formula; symmetry; case; experiment; method; result
corundum-type indium oxide; -; (0001) face, slab thickness = 7.4 Å; In2O3 (Ia-3): ionisation energy 8.15 eV; HSE06@PBE; ionization potential (IP) 7.8 eV
WTeS; C2/m; 2D form, N = 2 layers; -; HSE06@PBE; theoretical minimum direct band gap 1.534 eV